{"formula": "an O vacancy with added H and Cl near the interface of SiO2 on Si(001) (model 2)", "case": "0.8 Å into the Si from interface 1", "xc": "DFT-HSE06", "remark": "one site in one model", "total spin magnetic moment (q = +1) [μ_B]": 1, "largest Hirshfeld-projected spin on any one atom, an Si atom, charge state +1 [μ_B]": 0.49}
{"formula": "O vacancy whose neighbors include 2 N in place of 2 O, near the interface of a-Al2O3 on a-InGaZnO4", "case": "in the amorphous Al2O3, 0.4 Å away from interface 2", "xc": "DFT-HSE06", "remark": "one site in one model; involves a charge at which two N have bonded as N2 or its anion", "total spin magnetic moment (q = +5) [μ_B]": 1, "largest Hirshfeld-projected spin on any one atom, an N atom, charge state +5 [μ_B]": 0.41}
{"formula": "near-interface V_N, Si3N4 on the polar faces of GaN", "case": "Si3N4/GaN interface #2 (N-polar, (000-1)), 2.2 Å on the amorphous Si3N4 side, bonded to 3 Si", "xc": "DFT-HSE06", "remark": "one site in one model", "total spin magnetic moment (q = 0) [μ_B]": 1, "d_min(Si–Si) across the vacancy, q = 0 [Å]": 2.62, "largest Hirshfeld-projected spin on any one atom, an Si atom, charge state 0 [μ_B]": 0.46}
{"formula": "near-interface V_O, amorphous Al2O3 on 1L MoS2", "case": "interface 2, depth 4.8 Å into a-Al2O3, 3 aluminum neighbors", "xc": "HSE06+D3(BJ)", "remark": "one site in one model", "total spin magnetic moment (q = +1) [μ_B]": 1, "d_min(Al–Al) across the vacancy, q = +1 [Å]": 2.99, "largest Hirshfeld-projected spin on any one atom, an Al atom, charge state +1 [μ_B]": 0.28}
{"formula": "vacant O site near the boundary between non-crystalline La2O3 and non-crystalline HfO2", "case": "a-La2O3 side, 0.5 Å from interface 1, local coordination 1 Hf + 3 La", "xc": "DFT-HSE06", "remark": "one site in one model", "total spin magnetic moment (q = +1) [μ_B]": 1, "d_min(La–La) across the vacancy, q = +1 [Å]": 3.43, "largest Hirshfeld-projected spin on any one atom, an Hf atom, charge state +1 [μ_B]": 0.26}
{"formula": "Ga vacancy near the interface of an Al2O3 layer on an In0.5Ga0.5As(110) substrate", "case": "1.0 Å into the In0.5Ga0.5As from interface 1, the upper (110) face of In0.5Ga0.5As against Al2O3, site bonded to 3 As + 1 O", "xc": "DFT-HSE06", "remark": "one site in one model", "total spin magnetic moment (q = 0) [μ_B]": 1, "minimum cross-vacancy O-As distance, q = 0 [Å]": 3.17, "largest Hirshfeld-projected spin on any one atom, an As atom, charge state 0 [μ_B]": 0.73}
{"formula": "C on O's site with added H near the interface of amorphous SiO2 on β-Ga2O3(-201)", "case": "interface 1, 3.2 Å deep in β-Ga2O3", "xc": "DFT-HSE06", "remark": "one site in one model", "total spin magnetic moment (q = +4) [μ_B]": 1, "largest Hirshfeld-projected spin on any one atom, an C atom, charge state +4 [μ_B]": 0.33}
{"formula": "vacant O site near the interface of the HfO2/SiO2 stack on the (001) face of Si", "case": "0.1 Å into amorphous SiO2 from interface 3 (second SiO2/HfO2 interface), site bonded to 3 Hf", "xc": "DFT-HSE06", "remark": "one site in one model", "total spin magnetic moment (q = 0) [μ_B]": 0.00, "d_min(Hf–Hf) across the vacancy, q = 0 [Å]": 3.06}
{"formula": "Ge vacancy near the interface of pseudomorphic Ge on Si(001)", "case": "5.1 Å from interface 1 into the Ge, bonded to 4 Ge atoms", "xc": "DFT-HSE06", "remark": "one site in one model", "total spin magnetic moment (q = 0) [μ_B]": 0.00, "d_min(Ge–Ge) across the vacancy, q = 0 [Å]": 2.80}
{"formula": "V_O + 2 H near the m-HfO2(001)/a-SiO2 interface", "case": "located in the monoclinic-phase HfO2, 2.5 Å off interface #1", "xc": "DFT-HSE06", "remark": "one site in one model", "total spin magnetic moment (q = 0) [μ_B]": 0.00}
{"formula": "an O dangling bond (backed by three Hf) with F in place of the O near the interface of amorphous HfO2 on monolayer WS2", "case": "1.5 Å into the amorphous HfO2 from interface 2", "xc": "HSE06+D3(BJ)", "remark": "one site in one model", "total spin magnetic moment (q = 0) [μ_B]": 0.00, "shortest bond distance from the F atom, to a neighbouring Hf, charge state 0 [Å]": 2.110, "IAO charge of the F atom, charge state 0 [e]": -0.52}
{"formula": "a Ga vacancy with added H near the interface of SiO2 on the polar faces of GaN", "case": "3.3 Å into the GaN from interface 1, the Ga face, (0001), of GaN against SiO2", "xc": "DFT-HSE06", "remark": "one site in one model", "total spin magnetic moment (q = -1) [μ_B]": 1, "shortest bond distance from the H atom, to a neighbouring N, charge state -1 [Å]": 1.025, "IAO charge of the H atom, charge state -1 [e]": 0.32, "largest Hirshfeld-projected spin on any one atom, an N atom, charge state -1 [μ_B]": 0.75}
{"formula": "Sn on Ga's site near the interface of amorphous Al2O3 on amorphous InGa3Zn2O8", "case": "1.1 Å into the amorphous InGa3Zn2O8 from interface 1, at a site bonded to 4 O", "xc": "DFT-HSE06", "remark": "one site in one model", "total spin magnetic moment (q = +1) [μ_B]": 0.00, "shortest bond distance from the Sn atom, to a neighbouring O, charge state +1 [Å]": 1.978, "IAO charge of the Sn atom, charge state +1 [e]": 1.81}
{"formula": "V_O + H near the Al2O3/GaN(0001) interface", "case": "amorphous Al2O3 on GaN(0001) (Ga face), interface no. 1, 2.7 Å from the interface into the Al2O3", "xc": "DFT-HSE06", "remark": "one site in one model", "total spin magnetic moment (q = +1) [μ_B]": 0.00, "shortest bond distance from the H atom, to a neighbouring Al, charge state +1 [Å]": 1.654, "IAO charge of the H atom, charge state +1 [e]": -0.25}
{"formula": "an O vacancy near the interface of amorphous Y2O3 on amorphous SiO2", "case": "4.3 Å into the amorphous Y2O3 from interface 1, at a site bonded to 3 Y", "xc": "DFT-HSE06", "remark": "one site in one model", "total spin magnetic moment (q = +2) [μ_B]": 0.00, "d_min(Y–Y) across the vacancy, q = +2 [Å]": 3.70}
{"formula": "carbon substituting for oxygen together with added hydrogen near the amorphous SiO2/amorphous InGaZnO4 interface", "case": "in the amorphous InGaZnO4, 1.7 Å away from interface 1", "xc": "DFT-HSE06", "remark": "one site in one model; the passivant doesn't stay bonded at the defect", "total spin magnetic moment (q = +3) [μ_B]": 0.00}
{"formula": "N dangling bond (backed by two Si) with O in place of the N near the interface of Si2N2O on Si(001)", "case": "in the amorphous Si2N2O, 0.4 Å away from interface 1", "xc": "DFT-HSE06", "remark": "one site in one model", "total spin magnetic moment (q = +1) [μ_B]": 1, "shortest bond distance from the O atom, to a neighbouring Si, charge state +1 [Å]": 1.645, "IAO charge of the O atom, charge state +1 [e]": -0.89, "largest Hirshfeld-projected spin on any one atom, an Si atom, charge state +1 [μ_B]": 0.22}
{"formula": "O_i near the a-HfO2/a-In3GaZn2O8 interface", "case": "1.0 Å from interface 1 inside amorphous HfO2, coordinated by 2 Hf + 1 O + 1 Zn in the +2 charge state and by 1 Hf + 1 In + 1 Zn in the -2 state", "xc": "DFT-HSE06", "remark": "one site in one model", "total spin magnetic moment (q = -1) [μ_B]": 1, "shortest bond distance from the O atom, to a neighbouring Zn, charge state -1 [Å]": 2.063, "IAO charge of the O atom, charge state -1 [e]": -0.70, "largest Hirshfeld-projected spin on any one atom, an O atom, charge state -1 [μ_B]": 0.60}
{"formula": "missing C atom near the SiO2/4H-SiC(11-20) interface", "case": "at a depth of 2.3 Å in the 4H-SiC from interface 1, site bound to 4 Si", "xc": "DFT-HSE06", "remark": "one site in one model", "total spin magnetic moment (q = +2) [μ_B]": 0.00, "d_min(Si–Si) across the vacancy, q = +2 [Å]": 2.90}
{"formula": "near-interface V_As in a pseudomorphic Al0.25Ga0.75As/GaAs(001) heterostructure", "case": "7.8 angstroms inside the Al0.25Ga0.75As from interface 2, at a site with 1 Al and 3 Ga bonds", "xc": "DFT-HSE06", "remark": "one site in one model", "total spin magnetic moment (q = -3) [μ_B]": 0.00, "minimum cross-vacancy Al-Ga distance, q = -3 [Å]": 2.59}
{"formula": "O vacancy near the HfO2/Ga-terminated GaAs(001) interface", "case": "4.4 Å into the amorphous HfO2 from interface 2, the lower cation-terminated (001) face of GaAs against HfO2, at a site bonded to 3 Hf", "xc": "DFT-HSE06", "remark": "one site in one model", "total spin magnetic moment (q = 0) [μ_B]": 0.00, "d_min(Hf–Hf) across the vacancy, q = 0 [Å]": 3.22}
{"formula": "B on Si's site with added H near the interface of SiO2 on Si0.75Ge0.25(001) strained to Si", "case": "3.5 Å from interface 1 on the Si0.75Ge0.25 side", "xc": "DFT-HSE06", "remark": "one site in one model", "total spin magnetic moment (q = 0) [μ_B]": 0.00}
{"formula": "In on Si's site in free-standing monolayer WSi2N4", "xc": "DFT-HSE06", "remark": "such sites, shapes and spins missed their lab check", "total magnetic moment (spin only) in charge state -1 [μ_B]": 0.0, "shortest In–N bond length, charge state -1 [Å]": 2.02, "q_Bader(In), charge state -1 [e]": 1.67, "total magnetic moment (spin only) in charge state -2 [μ_B]": 1, "shortest In–N bond length, charge state -2 [Å]": 2.13, "q_Bader(In), charge state -2 [e]": 1.16}
{"formula": "W on Hf's site near the interface of amorphous HfO2 on monolayer WSe2", "case": "1.8 Å into the amorphous HfO2 from interface 1, at a site bonded to 5 O", "xc": "HSE06+D3(BJ)", "remark": "one site in one model", "total spin magnetic moment (q = -2) [μ_B]": 0.00, "shortest bond distance from the W atom, to a neighbouring O, charge state -2 [Å]": 1.806, "IAO charge of the W atom, charge state -2 [e]": 1.00}
{"formula": "interstitial O near the interface of Hf0.5Zr0.5O2/SiO2 on Si(001)", "case": "0.1 Å into the amorphous Hf0.5Zr0.5O2 from interface 2, the first interface of SiO2 with Hf0.5Zr0.5O2, bonded to 1 Si + 2 Zr at charge 0, bonded to 1 Si + 2 Zr at charge -2", "xc": "DFT-HSE06", "remark": "one site in one model; the defect moves or rebonds away from this site", "total spin magnetic moment (q = 0) [μ_B]": 0.00, "shortest bond distance from the O atom, to a neighbouring Si, charge state 0 [Å]": 1.634, "IAO charge of the O atom, charge state 0 [e]": -0.90}
{"formula": "one HF molecule on free-standing graphene with a trivacancy", "case": "at the physisorption minimum", "xc": "RPBE-D3(0) on r2SCAN+rVV10 geometries", "remark": "the molecule can also react with the sheet", "net magnetic moment [μ_B]": 1}
{"formula": "V_O+H near the a-Al2O3/SnO(001) interface", "case": "2.7 Å from interface 1 on the SnO side", "xc": "HSE06+D3(BJ)", "remark": "one site in one model; the passivant doesn't stay bonded at the defect", "total spin magnetic moment (q = +1) [μ_B]": 0.00, "shortest bond distance from the H atom, to a neighbouring O, charge state +1 [Å]": 0.968, "IAO charge of the H atom, charge state +1 [e]": 0.39}
{"formula": "interstitial O near the interface of Al2SiO5 on GaN(0001)", "case": "0.0 Å into the amorphous Al2SiO5 from interface 2, the N face, (000-1), of GaN against Al2SiO5, bonded to 1 Al + 3 Ga at charge +2, bonded to 1 Ga + 2 Si at charge -2", "xc": "DFT-HSE06", "remark": "one site in one model; the defect moves or rebonds away from this site; its depth differs with its charge", "total spin magnetic moment (q = +2) [μ_B]": 0.00, "shortest bond distance from the O atom, to a neighbouring Ga, charge state +2 [Å]": 1.943, "IAO charge of the O atom, charge state +2 [e]": -0.72}
{"formula": "Ga vacancy near the interface of a HfO2 layer on a GaN(0001) substrate", "case": "4.2 Å into GaN from interface 2, N-face GaN (000-1) / HfO2, 4-fold N coordination", "xc": "DFT-HSE06", "remark": "one site in one model; the defect moves or rebonds away from this site", "total spin magnetic moment (q = +4) [μ_B]": 1, "d_min(N–N) across the vacancy, q = +4 [Å]": 1.11, "largest Hirshfeld-projected spin on any one atom, an N atom, charge state +4 [μ_B]": 0.74}
{"formula": "Ge dangling bond (backed by two Si and one Ge) with N in place of the Ge near the interface of SiO2 on relaxed Si0.25Ge0.75(001)", "case": "0.9 Å from interface 1 on the Si0.25Ge0.75 side", "xc": "DFT-HSE06", "remark": "one site in one model", "total spin magnetic moment (q = -2) [μ_B]": 0.00, "shortest bond distance from the N atom, to a neighbouring Si, charge state -2 [Å]": 1.636, "IAO charge of the N atom, charge state -2 [e]": -1.15}
{"formula": "adsorbed F atom on an isolated MoS2 monolayer (2H polytype) with both in-plane lattice constants expanded by 4%", "xc": "DFT-HSE06", "remark": "such sites, shapes and spins missed their lab check", "total magnetic moment (spin only) in charge state +1 [μ_B]": 0.0, "shortest F–S bond length, charge state +1 [Å]": 1.58, "z(F) − z(outer atomic plane), charge state q = +1 [Å]": 1.38, "q_Bader(F), charge state +1 [e]": -0.68, "total magnetic moment (spin only) in charge state -1 [μ_B]": 0.0, "shortest F–S bond length, charge state -1 [Å]": 2.46}
{"formula": "As vacancy near the Al2O3/Ga-terminated GaAs(001) interface", "case": "d = 4.7 Å from interface 1 on the GaAs side, upper GaAs (001) face with cation termination contacting Al2O3, 4×Ga coordination", "xc": "DFT-HSE06", "remark": "one site in one model", "total spin magnetic moment (q = -1) [μ_B]": 0.00, "d_min(Ga–Ga) across the vacancy, q = -1 [Å]": 2.66}